Simulation summary

| formula | space group | case | theory | remark | ΔH_f [eV atom⁻¹] | expt. |
|---|---|---|---|---|---|---|
| hexagonal MnCa4S5 | No. 187 | - | DFT-PBE | - | -1.71 | - |
| hexagonal Gd2Au2GaBi | No. 187 | - | DFT-PBEsol | - | -0.68 | - |
| trigonal Fe5Ni | No. 164 | - | MACE-MPA-0 (machine-learned potential) | - | 0.09 | - |
| Zr2CN | Fmmm | - | DFT-PBEsol | - | -1.50 | - |
| orthorhombic NbVN2 | No. 25 | - | MACE-MPA-0 (machine-learned potential) | - | -0.94 | - |
| epsilon-TiO | - | - | DFT-r2SCAN | doubtful: it includes the strain energy of another functional's geometry | -2.81 | TiO (cubic, Fm-3m): formation enthalpy -519.7 kJ/mol (298 K) |
| tetragonal Pb2RuSnO6 | No. 87 | - | DFT-PBE | - | -1.13 | - |
| spinel Co2SiO4 | - | - | rSCAN | doubtful: it includes the strain energy of another functional's geometry | -1.92 | Co2SiO4 (Pnma): formation enthalpy -336.2 kcal/mol (298 K) |
| monoclinic FeCoSi6P6 | No. 4 | - | DFT-PBE | - | -0.28 | - |
| cubic LiFeO2 | No. 227 | - | PBE+U | - | -1.96 | LiFeO2 (cubic, Fm-3m): formation enthalpy -769 kJ/mol (298 K) |
| AuCu3Sb4 | P2/m | - | DFT-PBE | - | 0.03 | - |
| Ti4TeS3 | P-6m2 | - | DFT-PBE | - | -1.19 | - |
| tetragonal HfZrO4 | No. 123 | - | DFT-PBEsol | doubtful: it includes the strain energy of another functional's geometry | -3.56 | - |
| Sn2SSe | Imma | - | DFT-PBE | - | -0.41 | - |
| trigonal Ti3W3Al2C4 | No. 164 | - | LAK | doubtful: it includes the strain energy of another functional's geometry | -0.48 | - |
| PdAg | P-6m2 | - | PET-OMat-S (machine-learned potential) | - | -0.06 | - |
| tetragonal Sc2TiAlO6 | No. 123 | - | MACE-MPA-0 (machine-learned potential) | - | -2.94 | - |
| cubic Pb2NbZrO6 | No. 225 | - | DFT-PBE | - | -2.17 | - |
| trigonal SnPtS4 | No. 156 | - | MACE-MPA-0+D3(BJ) (machine-learned potential) | - | -0.49 | - |
| Ga3PAs2 | Imm2 | - | PET-OMAD-S (machine-learned potential) | - | -0.34 | - |
| monoclinic SnSiO4 | No. 3 | - | PBE+D3(BJ) | - | -2.08 | - |
| hexagonal WZrTe4 | No. 187 | - | PET-MAD-S 1.6 (machine-learned potential) | doubtful: it includes the strain energy of another functional's geometry | -0.48 | - |
| Dy8MnGa3 | P63mc | - | DFT-PBE | - | -0.31 | - |
| Pb2HfTiO6 | P4mm | - | DFT-r2SCAN | - | -2.72 | - |
| 4H-ZnS | No. 186 | - | DFT-PBE | - | -0.82 | ZnS (sphalerite, F-43m): formation enthalpy -202.9 kJ/mol (298 K) |
| trigonal LiNbS2 | No. 156 | - | DFT-PBE | doubtful: it includes the strain energy of another functional's geometry | -1.19 | - |
| cobalt blue (CoAl2O4) | - | - | DFT-PBEsol | - | -2.45 | formation enthalpy -1948.9 kJ/mol (298 K) |
| SnPb7 | Pmm2 | - | revTPSS | doubtful: it includes the strain energy of another functional's geometry | 0.39 | - |
| Ti2Te2P | - | two-dimensional (2D) nanosheet | DFT-PBEsol | - | -0.94 | - |
| cubic Ti8Ge7C | No. 216 | - | PET-OMat-S (machine-learned potential) | - | 0.31 | - |
| hexagonal ZnTaN2 | No. 187 | - | PET-OMat-S (machine-learned potential) | - | -0.49 | - |
| 2H-SiC | No. 186 | input structure: wurtzite (B4) | SCAN | doubtful: it includes the strain energy of another functional's geometry | -0.30 | SiC (β, F-43m): formation enthalpy -65 kJ/mol, or -0.337 eV/atom (298.15 K) |